Calculated properties

| compound | system | method | shortest bond from adsorbate O to surface Zr [Å] | O-H(surf)···O hydrogen bond length (shortest, H···O) [Å] | largest Δd(Ru-C) on adsorption [Å] |
|---|---|---|---|---|---|
| RuCpEt(CO)2 adsorbed on hydroxylated monoclinic ZrO2(-111), with 4.5 bridging OH per nm² | 0.75 intact molecules per nm² | r2SCAN+rVV10 | 2.59 | 1.92 | -0.016 |